First-principles data

PBE+D3(BJ) run on beta-lithium aluminum hydride, +1% axial strain in the [001] direction (remark: doubtful) finished: directional harmonic mean hole mass ⟨1/mh*⟩⁻¹ = 5.049 m_0
PBEsol run on Pb2MoWO8 in I-4, -3% uniaxial strain along [110], other dimensions held finished: theoretical direct gap Eg,dir = 2.697 eV
PBE run on TiZrBa2O6 in Fm-3m, No. 225, (110) plane strained biaxially by +0.8% finished: theoretical direct gap Eg,dir = 2.142 eV
PBE run on PtNi in R-3m, No. 166, (0001) plane strained biaxially by -1% finished: lattice parameter a = 2.687 Å, length of lattice vector c = 12.86 Å, crystallographic density Dx = 15.73 g/cm³, mean NN distance = 2.645 Å, shortest center-to-vertex distance in the Ni coordination polyhedron = 2.645 Å, longest Ni–X distance (X = first-shell neighbor) = 2.687 Å
CHGNet 0.3.0+D3(BJ) (machine-learned potential) run on SiBr3 (hexabromodisilane) in C2/m, No. 12, shear strain of +2.25% between the [100] and [010] directions finished: lowest q = 0 optical phonon frequency ν_opt (minus sign if imaginary) = 10.06 1/cm
PET-OMat-S (machine-learned potential) run on CrVCl6, isolated sheet, uniaxially strained in-plane by -0.5%, normal to a shortest lattice vector finished: total energy per atom referenced to zero strain = 0.082 meV per atom, in-plane uniaxial stress (+ tensile, − compressive) = -0.139 N/m
PBEsol run on SnMn3 in P63/mmc, No. 194, (0001) plane strained biaxially by +1.6% finished: lattice strain Δd/d0 of the (0001) planes = -0.900 %
PBE run on Zn3Ge2 in P4/mbm, at 16 GPa finished: cell volume per atom = 15.2 Å3/atom
PBEsol run on YTaO4 (yttrium tantalate) in Cmmm, No. 65 finished: lowest q = 0 optical phonon frequency ν_opt (minus sign if imaginary) = -97.82 1/cm, ε∞ (isotropic average) = 4.916, isotropically averaged refractive index n(λ → ∞) = 2.217
r²SCAN run on B2AsSb in R3m, No. 160 finished: crystallographic density Dx = 5.681 g/cm³, mean NN distance = 2.121 Å, lattice parameter a = 3.558 Å, length of lattice vector c = 17.46 Å, As-site bond length averaged over the 4 nearest neighbours = 2.133 Å
PET-OMat-S (machine-learned potential) run on Al3PtRu4Ti2 in R3m, No. 160 finished: lowest q = 0 optical phonon frequency ν_opt (minus sign if imaginary) = 109.5 1/cm
PBE+D3(BJ) run on BiBe2I in P3m1, No. 156 (remark: doubtful) finished: C44 = 12.96 GPa, νH = 0.264